compound & case & method & remark & segregation energy from a substitutional site in bulk WSi2 (negative if bound) (most stable site) [eV] \\
\hline
Al substituting for Si at the (103)[010] symmetric tilt grain boundary in C11b WSi2 & one solute atom per 1.00 nm² & r2SCAN & not checked against measurements & -0.42 \\